CuAgGa2Br8 (C2), at 4.5 GPa by PBEsol => static εr 6.3
trigonal SrCd2F6 (P-31m) by PBEsol => static εr 7.7
Cs2HgGeSe4 (I-42m), -2.4% uniaxial strain along [110] by PBEsol => static εr 10.0
tetragonal LuScAs2O8 (I-4m2), +1.5% shear strain between [001] and [100] by PBEsol => static εr 12.2
AgSbO2 (Pnma) by r2SCAN => static εr 39.0
rock-salt SrO (Fm-3m), -1.6% biaxial strain in the (001) plane by LDA => static εr 18.0; vs experimental value: unstrained SrO (Fm-3m): static permittivity = 13
scheelite strontium tungstate (I4_1/a), -1.6% uniaxial strain along [110] by r2SCAN => static εr 8.7; vs experimental value: unstrained SrWO4 (scheelite, I41/a): static permittivity = 8.1 (ceramic, at microwave frequency)
tetragonal Ba2InO3F (P4/nmm), -2% biaxial strain in the (001) plane by r2SCAN => static εr 17.6
rhombohedral Li2NbAsO6 (R-3) by PBEsol => static εr 51.8
monoclinic CaHfF6 (C2/m) by PBEsol => static εr 5.6
rhombohedral tellurium trioxide (R-3c), +3% uniaxial strain along [0001], other dimensions held by r2SCAN => static εr 13.3
orthorhombic HgBe4Se4Te (Imm2) by PBEsol => static εr 12.2